Formula, Symmetry, Method, Result
Sc3Rh4Ga, R-3m, r2SCAN, mean Sc Bader volume 9.7 Å^3; mean Rh Bader volume 20.7 Å^3; mean Ga Bader volume 13.5 Å^3
Ni11Zr9, "I4/m, #87", r2SCAN, mean Zr Bader volume 14.0 Å^3; mean Ni Bader volume 17.4 Å^3
Ba3Ta2O7, I4/mmm, r2SCAN, mean Ba Bader volume 22.7 Å^3; mean Ta Bader volume 10.0 Å^3; mean O Bader volume 13.2 Å^3
Sn4Au3Ba2Ge, "P-4m2, #115", r2SCAN, mean Ba Bader volume 27.4 Å^3; mean Au Bader volume 28.6 Å^3; mean Sn Bader volume 25.0 Å^3; mean Ge Bader volume 24.6 Å^3
VCrI4, "P-1, #2", r2SCAN+U+rVV10, mean Cr Bader volume 13.7 Å^3; mean V Bader volume 13.3 Å^3; mean I Bader volume 42.7 Å^3
CICl2F3, "Cmce, #64", r2SCAN+rVV10, mean C Bader volume 3.6 Å^3; mean I Bader volume 30.1 Å^3; mean Cl Bader volume 31.3 Å^3; mean F Bader volume 14.9 Å^3
PuYAs2, "R-3m, #166", r2SCAN, mean Y Bader volume 15.8 Å^3; mean Pu Bader volume 21.8 Å^3; mean As Bader volume 32.3 Å^3
ScZrIr, Pnma, r2SCAN, mean Sc Bader volume 12.0 Å^3; mean Zr Bader volume 15.4 Å^3; mean Ir Bader volume 33.6 Å^3
Cs3RbMo2O8, P-3m1, r2SCAN, mean Cs Bader volume 36.8 Å^3; mean Rb Bader volume 24.8 Å^3; mean Mo Bader volume 11.4 Å^3; mean O Bader volume 19.8 Å^3
MoVSrO6, "P1, #1", r2SCAN+U, mean Sr Bader volume 17.5 Å^3; mean V Bader volume 7.0 Å^3; mean Mo Bader volume 8.6 Å^3; mean O Bader volume 14.8 Å^3
CaB5O8(OH)·H2O, "P21/c, #14", r2SCAN+rVV10, mean Ca Bader volume 11.9 Å^3; mean H Bader volume 2.3 Å^3; mean B Bader volume 1.4 Å^3; mean O Bader volume 15.1 Å^3
V3MgCu4KO13, "P21/m, #11", r2SCAN+U, mean K Bader volume 18.3 Å^3; mean Cu Bader volume 9.7 Å^3; mean Mg Bader volume 4.8 Å^3; mean V Bader volume 7.4 Å^3; mean O Bader volume 13.9 Å^3
Ga5Co6Mg, "Immm, #71", r2SCAN, mean Mg Bader volume 4.7 Å^3; mean Co Bader volume 12.9 Å^3; mean Ga Bader volume 12.2 Å^3
In2Pd2Ca, "P4/nmm, #129", r2SCAN, mean Ca Bader volume 15.6 Å^3; mean Pd Bader volume 25.7 Å^3; mean In Bader volume 22.9 Å^3
Au4AgMg2Ba, "R-3m, #166", r2SCAN, mean Ba Bader volume 28.3 Å^3; mean Mg Bader volume 6.5 Å^3; mean Ag Bader volume 17.3 Å^3; mean Au Bader volume 30.3 Å^3
Co2C, Pnnm, r2SCAN, mean Co Bader volume 9.5 Å^3; mean C Bader volume 7.9 Å^3
RuY3Si3, "Pnma, #62", r2SCAN, mean Y Bader volume 15.8 Å^3; mean Ru Bader volume 23.7 Å^3; mean Si Bader volume 22.9 Å^3
SnCr2SrO6, "R3, #146", r2SCAN+U, mean Sr Bader volume 14.9 Å^3; mean Cr Bader volume 7.9 Å^3; mean Sn Bader volume 11.0 Å^3; mean O Bader volume 12.2 Å^3
GaRhFe2, "F-43m, #216", r2SCAN, mean Fe Bader volume 11.2 Å^3; mean Rh Bader volume 16.7 Å^3; mean Ga Bader volume 11.9 Å^3
LiFeMoO4Cl, P21/m, r2SCAN+U, mean Li Bader volume 3.3 Å^3; mean Fe Bader volume 10.0 Å^3; mean Mo Bader volume 10.9 Å^3; mean O Bader volume 16.7 Å^3; mean Cl Bader volume 29.8 Å^3
CdCoTb4, "F-43m, #216", r2SCAN, mean Tb Bader volume 23.1 Å^3; mean Co Bader volume 26.3 Å^3; mean Cd Bader volume 30.8 Å^3
AlGaAg2, "R3m, #160", r2SCAN, mean Ag Bader volume 18.8 Å^3; mean Ga Bader volume 16.5 Å^3; mean Al Bader volume 12.7 Å^3
GaCo2Zr2, "Immm, #71", r2SCAN, mean Zr Bader volume 14.8 Å^3; mean Co Bader volume 16.6 Å^3; mean Ga Bader volume 17.2 Å^3
MnBaF5, "C2/c, #15", r2SCAN+U, mean Ba Bader volume 23.2 Å^3; mean Mn Bader volume 7.7 Å^3; mean F Bader volume 13.9 Å^3
CrMoV6, "Cmmm, #65", r2SCAN, mean V Bader volume 12.3 Å^3; mean Mo Bader volume 18.9 Å^3; mean Cr Bader volume 14.4 Å^3
Al3Ni2Mg, "P4/mmm, #123", r2SCAN, mean Mg Bader volume 6.7 Å^3; mean Ni Bader volume 18.7 Å^3; mean Al Bader volume 13.3 Å^3
InCrSe2, R3m, r2SCAN, mean In Bader volume 26.2 Å^3; mean Cr Bader volume 10.9 Å^3; mean Se Bader volume 27.1 Å^3
Sr5In2Bi6, Pbam, r2SCAN+rVV10, mean Sr Bader volume 21.4 Å^3; mean In Bader volume 29.2 Å^3; mean Bi Bader volume 49.1 Å^3
GaSr3Sb3, "P21/c, #14", r2SCAN+rVV10, mean Sr Bader volume 21.4 Å^3; mean Ga Bader volume 19.2 Å^3; mean Sb Bader volume 50.6 Å^3
Ga2Cu3La3, "Cmcm, #63", r2SCAN, mean La Bader volume 24.6 Å^3; mean Cu Bader volume 20.8 Å^3; mean Ga Bader volume 21.5 Å^3
BaPdNp2S4, Cmcm, r2SCAN, mean Ba Bader volume 26.1 Å^3; mean Pd Bader volume 19.8 Å^3; mean Np Bader volume 20.9 Å^3; mean S Bader volume 27.0 Å^3
Fe3Pb8F24, "P-1, #2", r2SCAN+U, mean Pb Bader volume 20.4 Å^3; mean Fe Bader volume 8.0 Å^3; mean F Bader volume 13.4 Å^3